First-principles data

At the PBEsol on HSE06 geometries level, Al on Zr's site next to Ta on Zr's site in monoclinic ZrO2 (space group P21/c) (charge +1, spin 1/2, about C1 symmetry, nucleus: O with 1 Al at 1.85 Å and 2 Zr at 2.05 to 2.17 Å, 2.67 Å from the atom with the most spin) (remark: a lower, rearranged state exists) shows a ¹⁷O isotropic hyperfine coupling constant of -6.76 MHz, a ¹⁷O dipolar hyperfine coupling T (A∥ = a_iso + 2T) of -13.7 MHz, a ¹⁷O C_Q of -0.98 MHz and a ∫(ρ↑ − ρ↓) dV over the atom's Voronoi cell of 0.088 electrons.
According to DD-PBE0 on HSE06 geometries, Nb on Al's site in α-Al2O3 (space group R-3c) (charge -1, spin 3/2, about C3 symmetry, nucleus: O with 3 Al at 1.79 to 1.93 Å and 1 Nb at 2.11 Å, 2.11 Å from the atom with the most spin, mean of 3 alike) has a ¹⁷O isotropic hyperfine coupling constant of -0.38 MHz, a ¹⁷O dipolar hyperfine coupling T (A∥ = a_iso + 2T) of 1.70 MHz, a ¹⁷O C_Q of 2.20 MHz and a ∫(ρ↑ − ρ↓) dV over the atom's Voronoi cell of 0.116 electrons.
At the DD-PBE0 on HSE06 geometries level, substitutional zirconium on the hafnium site next to substitutional carbon on the oxygen site (Zr_{Hf}–C_{O}) in hafnium oxide (space group Pca21, #29) (charge -1, spin 1/2, on the O site with 4 Hf at a mean 2.18 Å, about C1 symmetry, nucleus: O with 3 Hf at 2.08 to 2.12 Å, 4.26 Å from the atom with the most spin) (remark: this charge is never the stable one; the electron may be partly the host's own) shows a ¹⁷O isotropic hyperfine coupling constant of -9.80 MHz, a ¹⁷O dipolar hyperfine coupling T (A∥ = a_iso + 2T) of -2.84 MHz, a ¹⁷O C_Q of 1.81 MHz and a ∫(ρ↑ − ρ↓) dV over the atom's Voronoi cell of 0.016 electrons.
According to DD-PBE0 on HSE06 geometries, a lithium interstitial next to substitutional nitrogen on the oxygen site (Li_{i}–N_{O}) in α-quartz silica (charge -1, spin 1/2, about C1 symmetry, nucleus: O with 2 Si at 1.61 to 1.63 Å, 3.29 Å from the atom with the most spin) (remark: this charge is never the stable one) has a ¹⁷O isotropic hyperfine coupling constant of -14.9 MHz, a ¹⁷O dipolar hyperfine coupling T (A∥ = a_iso + 2T) of -2.27 MHz, a ¹⁷O C_Q of -5.71 MHz and a ∫(ρ↑ − ρ↓) dV over the atom's Voronoi cell of 0.028 electrons.
According to HSE06, S on O's site next to Zn on Ga's site in β-Ga2O3 (space group C2/m) (charge 0, spin 1/2, on the Ga site with 4 O at a mean 1.84 Å and the O site with 3 Ga at a mean 1.91 Å, about Cs symmetry, nucleus: O with 4 Ga at 1.88 to 2.10 Å, 2.96 Å from the atom with the most spin, mean of 2 alike) (remark: this charge is never the stable one) has a ¹⁷O isotropic hyperfine coupling constant of -3.55 MHz, a ¹⁷O dipolar hyperfine coupling T (A∥ = a_iso + 2T) of -3.48 MHz, a ¹⁷O C_Q of -2.65 MHz, a η_Q of 0.14, a ∫(ρ↑ − ρ↓) dV over the atom's Voronoi cell of 0.019 electrons and an integrated s spin density inside the atomic PAW sphere of 0.001 electrons.
According to HSE06, substitutional titanium on the hafnium site next to substitutional lanthanum on the zirconium site (Ti_{Hf}–La_{Zr}) in HZO (space group Pc, #7) (polar orthorhombic phase, Hf and Zr in alternate (001) planes, charge -2, spin 1/2, about C1 symmetry, nucleus: O with 1 Ti at 1.92 Å, 1 Hf at 2.03 Å and 1 La at 2.40 Å, 1.92 Å from the atom with the most spin) has a ¹⁷O isotropic hyperfine coupling constant of 4.88 MHz, a ¹⁷O dipolar hyperfine coupling T (A∥ = a_iso + 2T) of -1.23 MHz, a ¹⁷O C_Q of 1.16 MHz, a η_Q of 0.79, a ∫(ρ↑ − ρ↓) dV over the atom's Voronoi cell of 0.001 electrons and an integrated s spin density inside the atomic PAW sphere of -0.001 electrons.
According to HSE06, P on Si's site next to Ti on Hf's site in HfSiO4 (space group I41/amd) (charge -3, spin 1, about C1 symmetry, nucleus: O with 1 Si at 1.60 Å, 1 Ti at 2.10 Å and 1 Hf at 2.13 Å, 2.1 Å from the atom with the most spin) has a ¹⁷O isotropic hyperfine coupling constant of 5.29 MHz, a ¹⁷O dipolar hyperfine coupling T (A∥ = a_iso + 2T) of -0.18 MHz, a ¹⁷O C_Q of -2.75 MHz, a η_Q of 0.64, a ∫(ρ↑ − ρ↓) dV over the atom's Voronoi cell of 0.043 electrons and an integrated s spin density inside the atomic PAW sphere of -0.001 electrons.
At the HSE06 level, substitutional gallium on the magnesium site next to substitutional fluorine on the oxygen site (Ga_{Mg}–F_{O}) in magnesium oxide (space group Fm-3m, #225) (charge +1, spin 1/2, about C4v symmetry, nucleus: O with 6 Mg at 2.07 to 2.14 Å, 3.67 Å from the atom with the most spin, mean of 4 alike) (remark: this charge is never the stable one) shows a ¹⁷O isotropic hyperfine coupling constant of -4.78 MHz, a ¹⁷O dipolar hyperfine coupling T (A∥ = a_iso + 2T) of -0.51 MHz, a ¹⁷O C_Q of -0.32 MHz, a η_Q of 0.76, a ∫(ρ↑ − ρ↓) dV over the atom's Voronoi cell of 0.003 electrons and an integrated s spin density inside the atomic PAW sphere of 0.001 electrons.